First-principles data

Within r2SCAN, CuGeSiP3 [Cm] is found to have an elongation of the equilibrium shape of 1.15, a flatness of the equilibrium shape of 1.01, a share of the equilibrium shape on its main form of face of 20 %, a mean surface energy of the equilibrium shape of 0.91 J/m², a formation energy of a 5 nm particle of -0.069 eV per atom and a sphericity of the equilibrium shape of 0.95.